At the r²SCAN level, Li4Y3AsS8 (space group R-3m) shows an As–S nearest-neighbor distance of 2.62 Å, a Li–S nearest-neighbor distance of 2.69 Å and an Y–S nearest-neighbor distance of 2.71 Å.
At the r²SCAN level, BaLa7Mg5Nb3O24 (space group Cm) shows a Nb–O nearest-neighbor distance of 1.94 Å, a Mg–O nearest-neighbor distance of 2.02 Å, a La–O nearest-neighbor distance of 2.25 Å and a Ba–O nearest-neighbor distance of 2.53 Å.
According to r²SCAN, NaTl4Np3O12 (sodium thallium neptunium oxide) (space group #229) has a Np–O nearest-neighbor distance of 1.87 Å, a Na–O nearest-neighbor distance of 2.45 Å and a Tl–O nearest-neighbor distance of 3.05 Å.
According to r²SCAN, K4BiNp3O12 (space group C2/m) has a Np–O nearest-neighbor distance of 1.97 Å, a Bi–O nearest-neighbor distance of 2.31 Å and a K–O nearest-neighbor distance of 2.98 Å.
At the r²SCAN+rVV10 level, GeSCl (space group Cm) shows a Ge–Cl nearest-neighbor distance of 2.14 Å and a Ge–S nearest-neighbor distance of 2.22 Å.
At the r²SCAN level, TiTaAlN (titanium tantalum aluminum nitride) (space group #187) shows a Ti–N nearest-neighbor distance of 2.08 Å, a Ta–N nearest-neighbor distance of 2.18 Å, a Ti–Al nearest-neighbor distance of 2.81 Å and a Ta–Al nearest-neighbor distance of 2.83 Å.
According to r²SCAN+rVV10, Cs2RbSn2I7 (cesium rubidium tin iodide) (space group #139) has a Sn–I nearest-neighbor distance of 3.07 Å, a Cs–I nearest-neighbor distance of 3.78 Å and a Rb–I nearest-neighbor distance of 4.24 Å.
At the r²SCAN level, Ca2PtPuO6 (calcium platinum plutonium oxide) (space group #12) shows a Pu–O nearest-neighbor distance of 1.90 Å, a Pt–O nearest-neighbor distance of 2.00 Å and a Ca–O nearest-neighbor distance of 2.27 Å.
At the r²SCAN+rVV10 level, C15H13FN2S (space group P-1) shows a C–H nearest-neighbor distance of 1.08 Å, a C–N nearest-neighbor distance of 1.33 Å, a C–F nearest-neighbor distance of 1.35 Å, a nearest-neighbour spacing d(C–C) of 1.37 Å and a C–S nearest-neighbor distance of 1.73 Å.
According to r²SCAN+rVV10, La2AsBr2 (space group #164) has a La–As nearest-neighbor distance of 3.01 Å and a La–Br nearest-neighbor distance of 3.09 Å.
At the r²SCAN+U level, Li2CdFeCl6 (lithium cadmium iron chloride) (space group #1) shows a Fe–Cl nearest-neighbor distance of 2.43 Å, a Li–Cl nearest-neighbor distance of 2.47 Å and a Cd–Cl nearest-neighbor distance of 2.57 Å.
At the r²SCAN level, CuAlSi (copper aluminum silicide) (space group #216) shows a Cu–Al nearest-neighbor distance of 2.43 Å and a Cu–Si nearest-neighbor distance of 2.43 Å.
At the r²SCAN level, the Ca-Pd-Ga compound CaPdGa5 (space group #123) shows a Pd–Ga nearest-neighbor distance of 2.58 Å, a nearest-neighbour spacing d(Ga–Ga) of 2.74 Å and a Ca–Ga nearest-neighbor distance of 2.98 Å.
At the r²SCAN level, KEr(NH2)4 (space group #15) shows a N–H nearest-neighbor distance of 1.02 Å, an Er–N nearest-neighbor distance of 2.32 Å and a K–N nearest-neighbor distance of 2.87 Å.
At the r²SCAN level, the W-Rh-Ir compound WRhIr (space group #11) shows a nearest-neighbour spacing d(Rh–Rh) of 2.67 Å and a W–Ir nearest-neighbor distance of 2.69 Å.
According to r²SCAN, the Y-Rh-Al compound Y2Rh3Al5 (space group #36) has a Rh–Al nearest-neighbor distance of 2.50 Å and an Y–Rh nearest-neighbor distance of 2.68 Å.
According to r²SCAN+rVV10, NbWSe4 (niobium tungsten selenide) (space group #187) has a W–Se nearest-neighbor distance of 2.55 Å and a Nb–Se nearest-neighbor distance of 2.59 Å.
At the r²SCAN+U level, ZnCoMnF6 (space group P-31c) shows a Zn–F nearest-neighbor distance of 2.03 Å, a Co–F nearest-neighbor distance of 2.04 Å and a Mn–F nearest-neighbor distance of 2.14 Å.
According to r²SCAN, La4In (space group I4/m) has a nearest-neighbour spacing d(La–La) of 3.39 Å and a La–In nearest-neighbor distance of 3.53 Å.
According to r²SCAN, BaMg4Ge3 (barium magnesium germanide) (space group #123) has a nearest-neighbour spacing d(Ge–Ge) of 2.59 Å, a Mg–Ge nearest-neighbor distance of 2.76 Å and a Ba–Ge nearest-neighbor distance of 3.52 Å.
According to r²SCAN, the Pt-Ti-Al compound Pt2TiAl (space group #59) has a Pt–Al nearest-neighbor distance of 2.68 Å and a Pt–Ti nearest-neighbor distance of 2.72 Å.
According to r²SCAN, GaCr5Se8 (gallium chromium selenide) (space group #12) has a Cr–Se nearest-neighbor distance of 2.49 Å and a Ga–Se nearest-neighbor distance of 3.35 Å.
At the r²SCAN+U level, PbIn2UBr8 (lead indium uranium bromide) (space group #2) shows a U–Br nearest-neighbor distance of 2.73 Å, a Pb–Br nearest-neighbor distance of 2.98 Å and an In–Br nearest-neighbor distance of 3.02 Å.
According to r²SCAN, the Sc-Au-Zn compound Sc3AuZn2 (space group #123) has a Sc–Zn nearest-neighbor distance of 2.86 Å and a Sc–Au nearest-neighbor distance of 2.92 Å.